Calculated properties

## F3 In1 Na1 [C2/m, No. 12]
r²SCAN shifted to the HSE06 gap results
refractive index at 589 nm (at 9° from a): 1.53
refractive index at 589 nm (along b): 1.60
refractive index at 589 nm (nearly perpendicular to the ab plane): 1.68

## Tl2(SeH)I [P21/m]
r²SCAN+rVV10 shifted to the HSE06 gap results
refractive index at 589 nm (at 7° from a): 2.84
refractive index at 589 nm (nearly perpendicular to the ab plane): 3.09
refractive index at 589 nm (along b): 3.30

## La1 Mn1 Se3 [P21/c, No. 14]
r²SCAN+rVV10 shifted to the HSE06 gap results
refractive index at 589 nm (at 14° from c): 2.52
refractive index at 589 nm (along b): 2.62
refractive index at 589 nm (at 14° from a): 3.21

## H6 In1 Ir1 [C2, No. 5]
r²SCAN+rVV10 shifted to the HSE06 gap results
refractive index at 589 nm (perpendicular to the ab plane): 2.05
refractive index at 589 nm (along b): 2.37
refractive index at 589 nm (along a): 2.39

## As1 Ge1 Se1 [C2/m, No. 12]
r²SCAN+rVV10 shifted to the HSE06 gap results
refractive index at 589 nm (along b): 3.19
refractive index at 589 nm (at 4° from a): 3.41
refractive index at 589 nm (nearly perpendicular to the ab plane): 3.81

## K2 Np1 Rh2 Se6 [C2/m, No. 12]
r²SCAN+rVV10 shifted to the HSE06 gap results
refractive index at 589 nm (nearly perpendicular to the ab plane): 2.94
refractive index at 589 nm (at 3° from a): 3.97
refractive index at 589 nm (along b): 4.15

## Pd4 Sb4 Ti1 Zr2 [I-42m, No. 121]
r²SCAN shifted to the HSE06 gap results
refractive index at 589 nm (across c): 5.03
refractive index at 589 nm (along c): 4.83

## K3OsN3 [Cmcm]
r²SCAN shifted to the HSE06 gap results
refractive index at 589 nm (along a): 2.08
refractive index at 589 nm (along b): 2.05
refractive index at 589 nm (along c): 1.77

## Ag1 F6 H1 Mn1 [P1, No. 1]
r²SCAN+U shifted to the HSE06 gap results
refractive index at 589 nm (at 42° from a): 2.28
refractive index at 589 nm (at 26° from c): 1.87
refractive index at 589 nm (at 34° from b): 2.91

## Br3 K2 Tl1 [Immm, No. 71]
r²SCAN+rVV10 shifted to the HSE06 gap results
refractive index at 589 nm (along a): 1.85
refractive index at 589 nm (along b): 1.91
refractive index at 589 nm (along c): 1.86

## CaWBO5 [C2/c]
r²SCAN+U shifted to the HSE06 gap results
refractive index at 589 nm (along c): 2.31
refractive index at 589 nm (perpendicular to the bc plane): 2.16
refractive index at 589 nm (along b): 2.21

## Mg2 S6 Sb1 Tl3 [C2/m, No. 12]
r²SCAN shifted to the HSE06 gap results
refractive index at 589 nm (at 31° from c): 3.00
refractive index at 589 nm (at 47° from a): 3.11
refractive index at 589 nm (along b): 3.11

## C22H24N4O4Zn [P-1, No. 2]
r²SCAN+rVV10 shifted to the HSE06 gap results
refractive index at 589 nm (at 35° from b): 1.62
refractive index at 589 nm (at 12° from c): 1.83
refractive index at 589 nm (at 27° from a): 2.17

## CmIBr2 [C2/m, No. 12]
r²SCAN+rVV10 shifted to the HSE06 gap results
refractive index at 589 nm (at 21° from c): 1.92
refractive index at 589 nm (at 38° from a): 1.97
refractive index at 589 nm (along b): 1.99

## RbBa2VF8 [P2/m]
r²SCAN+U shifted to the HSE06 gap results
refractive index at 589 nm (at 27° from a): 1.48
refractive index at 589 nm (at 37° from c): 1.51
refractive index at 589 nm (along b): 1.52

## Ca2 Cu2 Ga1 La1 O7 [Ima2, No. 46]
r²SCAN shifted to the HSE06 gap results
refractive index at 589 nm (along a): 2.00
refractive index at 589 nm (along b): 2.46
refractive index at 589 nm (along c): 2.43